orthorhombic HgB₄O₇ (No. 31)
functional: HSE06
formation energy from the elements: -2.1 eV per atom

orthorhombic FeCo₂S₆ (No. 58)
functional: PBE
formation energy from the elements: -0.4 eV per atom

trigonal Bi₅MgDy₄ (No. 156)
functional: r²SCAN
remark: 4f levels left out
calculated electronic band gap: 0.0 eV

cubic AlGdF₆ (No. 225)
functional: r²SCAN
ρ_calc: 3.80 g/cm^3
energy above the lowest-energy combination of other phases: 63 meV per atom
cohesive energy of the solid: 5.69 eV per atom